Simulation summary

With transition-state theory on optB88-vdW//r2SCAN+rVV10, we obtain for the reaction Hf(NO3)4 → HfN4O12* (with its ring open) at a full inhibitor layer of aniline (bound by aniline → C6H6N* + ½ H2; 2.0 per nm²), less one molecule per cell, on bare W(110) (1.48 nm² cell, gas at 10 Pa) (remark: not checked against measurements; an upper limit; with estimated vibrations) a base-10 logarithm of the reactive sticking coefficient, 250 °C of 0.0. With scalar-relativistic LDA, we obtain for the Cu–Hf pair (neutral atoms, isolated) (lowest electronic state found, relative to the separated-atom limit) (remark: not checked against measurements; lacks spin-orbit coupling, which matters here) an E$_{int}$ at R = 1.6 Å of 5.526 eV, an E$_{int}$ at R = 1.8 Å of 0.512 eV, an E$_{int}$ at R = 2 Å of -1.709 eV and an E$_{int}$ at R = 2.2 Å of -2.555 eV. With optB86b-vdW, we obtain for a 5-layer stack of BN in Ab Bc Ca Bc Ab stacking (sites labeled bottom to top, uppercase for anions and lowercase for cations) (remark: not checked against measurements) a vdW gap d$_{vdW}$ between layers 1 and 2 from the bottom (atomic plane to atomic plane) of 3.258 Å, a vdW gap d$_{vdW}$ between layers 2 and 3 from the bottom (atomic plane to atomic plane) of 3.250 Å, a vdW gap d$_{vdW}$ between layers 3 and 4 from the bottom (atomic plane to atomic plane) of 3.250 Å and a vdW gap d$_{vdW}$ between layers 4 and 5 from the bottom (atomic plane to atomic plane) of 3.258 Å. With PW6B95-D3(BJ)//ωB97X-D3(BJ), we obtain for the gas-phase insertion Si(CH3)3(N(CH3)2) + SiCl2 → CH3N(CH3)Si(CH3)2SiCl2CH3 (remark: the same calculation in ωB97M-V missed its lab check on activation energies) a ΔH‡(298 K) relative to separated reactants on the singlet surface of 72.2 kJ mol⁻¹. With DFT (r2SCAN), we obtain for interstitial Ta in diamond-cubic Ge [Fd-3m] a d$_{NN}$(Ta–Ge) at q = +1 of 2.48 Å and a d$_{NN}$(Ta–Ge) at q = 0 of 2.48 Å. Calculations on an added Li atom in a-Ta$_4$N$_5$ (starting positions at the largest voids, after relaxation, mean over sites) with DFT (r2SCAN) (remark: not checked against measurements; a learned potential made the glass; the glass settled further at some sites) yield a solution energy referenced to bulk Li of -0.99 eV. Calculations on gaseous CClBr2I (name: dibromochloroiodomethane) with ωB97X-D3(BJ) yield a C–Cl interatomic distance of 1.753 Å, a carbon–bromine distance (centre to ligand) of 1.924 Å, a C–I interatomic distance of 2.125 Å, a θ_Br-C-Br of 109 deg, a Br–C–Cl interatomic angle of 109 deg and a Br–C–I interatomic angle of 109 deg. Calculations on the reaction Mo((CH3)3CN)2(N(CH3)2)2* → Mo((CH3)3CN)2(N(CH3)2)* + N(CH3)2* on Mo(111) with r2SCAN+rVV10//rev-vdW-DF2 (remark: the same calculation in rev-vdW-DF2 missed its lab check) yield an activation barrier relative to the adsorbed reactant of 0.23 eV and an apparent activation barrier, referenced to the gas-phase reactant of -5.35 eV. Calculations on a hydroxyl's O at an O vacancy holding two H (charge +2) in amorphous oxide with a metal composition of In:Ga:Zn = 1:1:2 with HSE06 ΔSCF on r2SCAN geometries (remark: a learned potential made the glass; some sites include a lasting rearrangement of the glass) yield a 1σ width of the O 1s core-level shift (CLS) distribution for 5 sites of 0.32 eV. With rev-vdW-DF2, we obtain for one N-for-Si substitution 0.6 Å deep in C54-type TiSi$_2$(111) with Si termination (lattice constants ordered a < b < c, nitrogen displaced from the site upon relaxation) (remark: this method missed its lab check on pure metals; the clean surface is partly reconstructed; metastable, as a structure with a displaced host atom lies lower) a substitutional impurity formation energy (μ_N set by gaseous NH$_3$ minus 3/2 H$_2$, μ_Si by bulk solid Si) of 0.67 eV. With r2SCAN+rVV10//rev-vdW-DF2, we obtain for the reaction Ru(acac)(CO)2* → Ru(acac)(CO)* + CO* on Ru(10-15) (acac: acetylacetonate) (remark: this method puts whole depositions too far uphill) a reaction energy with each species adsorbed separately of -0.66 eV. Calculations on gaseous SO2F (name: fluorodioxosulfur) with ωB97M-V//ωB97X-D3(BJ) yield an EA_ad of 3.89 eV. With r2SCAN on r2SCAN+rVV10 geometries, we obtain for an F atom (bonded to Si of the surface) of reacted hexafluorobutadiene (split into C5H3F5 (with CH3 from the slab, with no bond to the surface) and F (on Si)) on amorphous SiO2 with 4.1 Si-CH3 per nm² (coverage 0.69 per nm²) (remark: one small patch, and a learned potential made the glass; other products may be lower) a ground-state QTAIM charge of F of -0.84 e, a F Bader charge (core-hole state, incl. hole charge) of 0.00 e and an increase in the adsorbate's Bader electron population with the core hole (an overestimate of the charge transfer) of 0.12. With ωB97X-D3(BJ), we obtain for the transition state of the gas-phase reaction MoH2Cp2 + Si(NH2)3 → MoHCp2 + SiH(NH2)3 (doublet path; second reactant: a molecular model of a K centre, which is a threefold Si with an unpaired electron; surface modeled: silicon nitride) a magnitude of the imaginary wavenumber of 415 cm-1, an internuclear distance R(Mo–Si) of the additional bond between the two reactant fragments of 2.98 Å, a Mayer bond order for the additional inter-reactant Mo-Si bond of 0.32, a Σq_Hirshfeld (atoms of reactant 1) of -0.06 e and a net spin population on the first reactant fragment of 0.94. Calculations on a free-standing 1.56 nm diameter [111] nanowire of IrAl [Pm-3m] (74 atoms per repeat, as Al37Ir37, 300 K, current along the wire) with PBEsol + non-self-consistent spin-orbit coupling on rescaled r2SCAN geometries (remark: not checked against measurements; the k-mesh may miscount a channel) yield a G$_{ball}$ of 6.29 G₀, a ballistic conductance per unit cross-sectional area of 0.255 ×10¹⁵ S/m², a ballistic conductance per area normalized to the bulk value of 0.822 and a relative conductivity σ/σ$_{bulk}$ (constant-τ approximation, same τ for both) of 0.197. Calculations on wurtzite AlN with Ca on 8.33% of the cation sites and Si on 8.33% of the cation sites ((0001) film at +2% biaxial strain, one quasi-random Al40Ca4Si4N48 cell, uniform polarization reversal through the layered hexagonal structure) with r2SCAN+rVV10 yield a V$_{TS}$ per cation of 19.37 Å^3, a ratio of lattice constants c/a at the transition state of 1.361 and a theoretical band gap (at the transition state) of 3.52 eV.